Simulation summary

r2SCAN+rVV10 predicts that CsBiHgTe3 (Cmcm, No. 63) has an average volume per atom of 37.2 Å^3/atom.
r²SCAN gives TiCuGeSi (P4/nmm, No. 129) an average volume per atom of 14.2 Å^3/atom.